DFT results

According to harmonic transition-state theory on RPBE//rev-vdW-DF2, the splitting of surface-bound MoF into adsorbed molybdenum and fluorine atoms on Mo(321) has a lg(k_fwd/s⁻¹) at 200 °C of 7.8, a lg(k_fwd/s⁻¹) at 300 °C of 8.6, a lg(k_fwd/s⁻¹) at 400 °C of 9.2 and a log10 of the reverse reaction rate per site in s⁻¹ at unit coverages and 300 °C of 8.2. According to harmonic transition-state theory on RPBE//rev-vdW-DF2, the reaction Ru(C2H5)Cp(CO)2* → Ru(CH3CH)Cp(CO)2* + H* on Ru(0001) has a lg(k_fwd/s⁻¹) at 200 °C of 9.7, a lg(k_fwd/s⁻¹) at 300 °C of 10.3, a lg(k_fwd/s⁻¹) at 400 °C of 10.7, a log10 of the reverse reaction rate per site in s⁻¹ at unit coverages and 300 °C of 6.2 and a log10 of the reactive sticking coefficient at 300 °C of -6.4. At the harmonic transition-state theory on r2SCAN+rVV10//rev-vdW-DF2 level, the reaction Ir(cyclo[CCH2CH2CHCHCH2CH2CH])(MeCp)* → Ir(MeCp)* + cyclo[CCH2CH2CHCHCH2CH2CH]* on Ir(111) precovered with 5.0 O per nm² (periodic surface cell of 1.61 square nanometres) (remark: the same calculation in rev-vdW-DF2 missed its lab check on clean surfaces' barriers; only an estimate, as no saddle converged) shows a lg(k_fwd/s⁻¹) at 200 °C of -8.9, a lg(k_fwd/s⁻¹) at 300 °C of -5.0, a lg(k_fwd/s⁻¹) at 400 °C of -2.3 and a log10 of the reverse reaction rate per site in s⁻¹ at unit coverages and 300 °C of -9.3. According to harmonic transition-state theory on RPBE//rev-vdW-DF2, the dissociation of adsorbed SiH2Cl2 into adsorbed SiH2Cl and Cl on Rh(211) (remark: it probably has a faster way to split; the saddle is mainly another motion than the bond's breaking; further bonds break past the saddle; the reactant is unbound in this method, so this means little) has a lg(k_fwd/s⁻¹) at 200 °C of 11.9, a lg(k_fwd/s⁻¹) at 300 °C of 12.1 and a lg(k_fwd/s⁻¹) at 400 °C of 12.1. According to harmonic transition-state theory on r2SCAN+rVV10//rev-vdW-DF2, SiH3Br_ads → SiH3_ads + Br_ads on silicon-terminated Mo3Si(110) (remark: the same calculation in rev-vdW-DF2 missed its lab check on barriers; it probably has a faster way to split) has a lg(k_fwd/s⁻¹) at 200 °C of 11.2, a lg(k_fwd/s⁻¹) at 300 °C of 11.4, a lg(k_fwd/s⁻¹) at 400 °C of 11.6, a log10 of the reverse reaction rate per site in s⁻¹ at unit coverages and 300 °C of 10.3 and a log10 of the reactive sticking coefficient at 300 °C of 0.0. At the harmonic transition-state theory on rev-vdW-DF2 level, the reaction Rh(CH3CH(CH2)CH3)F3* → RhF3* + CH3CH(CH2)CH3* on Al/Rh-terminated RhAl(110) (remark: this method missed its lab check on barriers; an earlier saddle may be higher) shows a lg(k_fwd/s⁻¹) at 200 °C of 1.1, a lg(k_fwd/s⁻¹) at 300 °C of 3.3, a lg(k_fwd/s⁻¹) at 400 °C of 4.8 and a log10 of the reverse reaction rate per site in s⁻¹ at unit coverages and 300 °C of 13.0.